DFT results

Li2HgRhF8 [Cmmm] was studied in r2SCAN meta-GGA, where its splitting between the top valence band and the next same-spin band equals 0.00 eV.
C10H24CuN4O14 [P-1, triclinic] was studied in r²SCAN+rVV10, where its splitting between the top valence band and the next same-spin band equals 1.02 eV and its magnitude of the VBM offset between spin channels equals 0.45 eV.
Within r²SCAN+U, LiPdCrO4 [Imma, orthorhombic] is found to have a splitting between the top valence band and the next same-spin band of 0.00 eV.
Within r²SCAN+U, MnAl2O4 [Imma, orthorhombic] is found to have a splitting between the top valence band and the next same-spin band of 0.00 eV.
CsFePO4·6H2O [Imm2, orthorhombic] was studied in r²SCAN+U, where its splitting between the top valence band and the next same-spin band equals 1.99 eV and its magnitude of the VBM offset between spin channels equals 1.51 eV.
Within r²SCAN+rVV10, Tl2PaBr4F2 [C2/m, monoclinic] is found to have a splitting between the top valence band and the next same-spin band of 2.51 eV and a magnitude of the VBM offset between spin channels of 2.54 eV.
Within r²SCAN+rVV10, RbIn2NpCl6 [R3, rhombohedral] is found to have a splitting between the top valence band and the next same-spin band of 0.12 eV and a magnitude of the VBM offset between spin channels of 1.26 eV.
Within r²SCAN+U, tavorite LiFe(PO4)(OH) is found to have a splitting between the top valence band and the next same-spin band of 0.02 eV.